Computed values

With hybrid DFT (HSE06), we obtain for orthorhombic Al5NbTi6 [Cmmm] (biaxial ε∥ = +1.6%, (010) plane) a density of states within about 0.4 eV of the Fermi level of 0.553 states/eV per atom, an energy relative to the unstrained cell of 6.563 meV/atom and a mean in-plane stress, positive in tension of 3.881 GPa.
With DFT (PBEsol), we obtain for tetragonal AuCu6Pd2Pt3 [I4mm] (biaxial ε∥ = +3%, (100) plane) (remark: doubtful: the average over energy may be far from the value at the Fermi level itself, and can even change the other way) a density of states within about 0.4 eV of the Fermi level of 0.814 states/eV per atom.
With HSE06+D3, we obtain for PbZnTe2 [R3m] (-2% biaxial strain in the (0001) plane) a lattice constant a of 4.263 Å, a lattice constant c of 26.18 Å, a density of 6.381 g/cm³, a mean distance to the nearest neighbour of 2.747 Å, a shortest distance from Zn to its first shell of neighbours of 2.553 Å and a longest distance from Zn to its first shell of neighbours of 2.924 Å.
Calculations on orthorhombic CMo2NTi2 [Imm2] (biaxial ε∥ = -4.5%, (100) plane) with optB88-vdW yield a theoretical band gap of 0.00 eV.
Calculations on In5AlGa2PAs7 [Pm] (-3% biaxial strain in the (100) plane) with DFT (LDA) (remark: doubtful: the gap is so narrow that the bands may be crossed or inverted) yield a theoretical band gap of 0.03 eV.
With optB88-vdW, we obtain for Hf2Se [P63/mmc] a density of states within about 0.2 eV of the Fermi level of 0.380 states/eV per atom.
Calculations on rhombohedral Co9CuTaW [R3m] with hybrid DFT (HSE06) yield a density of states within about 0.4 eV of the Fermi level of 0.260 states/eV per atom, a spin polarisation near the Fermi level of 16.82 % and a largest spin moment on one atom of 1.969 μB.
With SevenNet-l3i5 (machine-learned potential), we obtain for cubic CCo3Li [Pm-3m] a bulk modulus of 167 GPa.
With MS-PBEl, we obtain for MnPdP [Pmmn] (spins up-down-up-down) a net magnetic moment of 0.00 μB/atom.
With DFT (r2SCAN), we obtain for monoclinic AgBa2In2O6 [C2/m] a density of states within about 0.4 eV of the Fermi level of 0.211 states/eV per atom.
Calculations on trigonal Bi2P2ScTi3 [P3m1] (ordered, space group P3m1, 26% unlike pairs) with PET-OMAD-S (machine-learned potential) (remark: doubtful: a label or description may not fit the structure that was computed) yield an energy relative to the P3m1 order with 24% unlike pairs of -0.216 meV/atom.
Calculations on monoclinic Fe7Sc2 [C2/m] with DFT (r2SCAN) yield a net magnetic moment of 1.67 μB/atom.
Calculations on hexagonal AgCu2InPd2 [P-6m2] (P = 4 GPa) with DFT (LDA) yield a density of states within about 0.2 eV of the Fermi level of 0.347 states/eV per atom.
Calculations on hexagonal manganese carbodiimide [P63/mmc] with DFT (r2SCAN) (remark: not the ground state) yield a net magnetic moment of 1.25 μB/atom.
Calculations on MgSiS3 [C2/c] with SevenNet-l3i5 (machine-learned potential) yield a lowest optical phonon at the zone centre (negative if imaginary) of 84.88 cm⁻¹.
Calculations on orthorhombic AlOZr3 [Cmcm] with DFT (PBEsol) yield an elastic Debye temperature of 446.2 K.